Calculated properties

Q: What does r²SCAN + a Boltzmann size-effect model give for C54-TiSi2 ((111) top surface, current along [1-10], single crystal with fully diffuse surfaces, with a the shortest axis and c the longest) (remark: not checked against measurements; its bulk resistivity comes from a calculation that missed its lab check)?
A: The thin-film resistivity at 295 K and 5 nm thickness is 22.3 uOhm cm, the thin-film resistivity at 295 K and 10 nm thickness is 16.7 uOhm cm and the thin-film resistivity at 295 K and 20 nm thickness is 13.7 uOhm cm.

Q: What does binary-encounter-Bethe (BEB) theory on Hartree-Fock orbitals with an ωB97M-V threshold give for gaseous Ga(NHMe)3 (name: tris(methylamido)gallium) (remark: not checked against measurements)?
A: The total electron-impact ionization cross section at 70 eV is 18.5 Å², the total electron-impact ionization cross section at 100 eV is 18.2 Å², the total electron-impact ionization cross section at 200 eV is 14.8 Å², the total electron-impact ionization cross section at 500 eV is 8.97 Å² and the total electron-impact ionization cross section at 1000 eV is 5.55 Å².

Task: estimate the rev-vdW-DF2 result for a 3-atom Ag cluster on the bare MgO(100) surface (unreacted with the surface) (remark: the same calculation in r2SCAN+rVV10 missed its lab check; the flat form isn't level).
Answer: energy of the heaped or upright form less the flat-lying form -0.11 eV

Q: What does r²SCAN give for the scandium-hydrogen pair (Sc(Hf)–H(i)) in ordered Hf0.5Zr0.5O2 (Pc) (polar orthorhombic phase, Hf and Zr in alternate (001) planes, charge 0, C1 symmetry, atom: the defect's H, with 1 O, 1 Sc and 1 Zr as neighbours)?
A: The largest eigenvalue of the on-site force-constant matrix (all other atoms held fixed) is 45.8 eV/Å², the self-force constant along the middle principal axis with the rest of the lattice frozen is 2.75 eV/Å², the lowest eigenvalue of the single-atom Hessian (all other atoms frozen) is 2.09 eV/Å² and the ΔZPE (H − D, harmonic approximation) is 91 meV.

Q: What does r²SCAN on r²SCAN+rVV10 geometries give for a C atom (in C6H19N2Si, which has no bond to the surface; bonded to 3 H and N; C-N 1.49 Å; one of 3 alike) of reacted SiMe2(NMe2)2 (turned into C6H19N2Si (with H from the slab, with no bond to the surface)) on (0001) surface of ruthenium with every fcc hollow occupied by one hydrogen atom (coverage 0.99 per nm²) (remark: other products may be lower)?
A: The Bader atomic charge q(C) in the electronic ground state is 0.25 e and the range of initial-state C 1s core-level shifts among like atoms (max − min) is 0.25 eV.

Task: estimate the PBEsol (partly with r²SCAN force constants) + T-matrix and Boltzmann transport result for a vacancy on the Hf sublattice of baddeleyite-type HfO2 (charge -4, no free-carrier scattering, averaged over directions) (remark: the same calculation in r2SCAN missed its lab check on dopants that give free carriers; the defect's scattering is probably a little low; the change in the bonds probably reaches beyond the atoms calculated; the host's anharmonic force constants fit less well than usual; a lower structure may have been missed; this charge state may not be the stable one).
Answer: lattice thermal conductivity at room temperature for a defect concentration of 1 × 10¹⁷ cm⁻³ 13.1 W/m·K, lattice component of the thermal conductivity at room temperature with 1 × 10¹⁸ defects per cm³ 13.0 W/m·K, κ_L at room temperature with 1 × 10¹⁹ defects/cm³ 12.1 W/m·K, lattice thermal conductivity at room temperature for a defect concentration of 1 × 10²⁰ cm⁻³ 8.16 W/m·K and κ_L at room temperature with 1 × 10²¹ defects/cm³ 3.44 W/m·K

Task: estimate the transition-state theory on optB88-vdW//r²SCAN+rVV10 (no better than guessing on published processes) result for the initial uptake of tricarbonyl(trimethylenemethane)ruthenium after the inhibitor acetylacetone (enol) (100 Pa; a layer with a one-molecule gap in each cell wherever it stays) on bare Ru(0001) vs. a-HfO2 (6.7 OH/nm²) (precursor at 10 Pa) (remark: r2SCAN+rVV10 missed its lab check on sticking probabilities; first steps on ideal surfaces, not a film's selectivity; one patch of a glass that a learned potential made; this approach missed its lab check on selectivity; uptake on HfO2 may be too high; uptake on Ru(0001) is rough).
Answer: log10[uptake rate on Ru(0001) / uptake rate on HfO2] at 350 °C 15.5

Task: estimate the transition-state theory on optB88-vdW//r²SCAN+rVV10 result for the reaction O-H* + HfI4 → O-HfI3* + HI on amorphous MoO3, OH coverage 4.1 nm⁻² (native MoOx model) (1.46 nm² cell, gas at 10 Pa) (remark: r2SCAN+rVV10 missed its lab check on sticking probabilities; a structure isn't fully relaxed; includes a rearrangement of the surface; one patch of a glass that a learned potential made).
Answer: log10 of the net turnover frequency in s⁻¹ at 150 °C, neglecting competing reactions 4.0, log10 of the net turnover frequency in s⁻¹ at 250 °C, neglecting competing reactions 3.9, log10 of the net turnover frequency in s⁻¹ at 350 °C, neglecting competing reactions 3.9 and log10 of the net turnover frequency in s⁻¹ at 450 °C, neglecting competing reactions 3.9

Q: What does r²SCAN give for indium at the zinc position (In(Zn)) in ZnO (charge +1)?
A: The on-site force constant of In along the softest direction is 17.0 eV/Å², the In self-force constant in the principal direction of intermediate stiffness is 19.8 eV/Å² and the maximum principal value of the onsite force-constant tensor Φ_ii of the indium atom is 19.8 eV/Å².

Q: What does r²SCAN+rVV10 give for the etch step H2O2(g) → H2O (near the surface, with no covalent bond to it) + O (on its neighbour Si and the site's own Si), with the surface's Si-Si (the named bond) parted (the first reaction of H2O2 near the Si-Si back bond of (*Si)3SiH) on Si(111), with one H on each top Si atom (1.15 nm² cell) (remark: a structure isn't fully relaxed)?
A: The r‡(O-O), bond cleaved in the reaction is 1.71 Å and the ν_imag of the transition state (lower bound) is 402 cm⁻¹.

Q: What does PBEsol give for W-doped Σ13 (431)[-111] symmetric tilt grain boundary in bcc Mo (one solute atom per 1.01 nm²) (remark: only its sign in r2SCAN was checked against measurements)?
A: The effect of solute on work of separation, per solute atom, Rice-Wang (positive = cohesion-enhancing, negative = embrittling), ground-state solute site on either fracture surface is -0.01 eV.

Task: estimate the PBEsol result for Zn-Sn co-doped wurtzite GaN with 16.7% Zn and 16.7% Sn on the cation sites (stress-free, one quasi-random Ga32Zn8Sn8N48 cell, single domain) (remark: not checked against measurements; the gap is narrow, which makes responses unsure).
Answer: piezoelectric coefficient e33 0.90 C/m², piezoelectric coefficient e31 -0.48 C/m², piezoelectric coefficient e15 -0.32 C/m² and e31,f -0.74 C/m²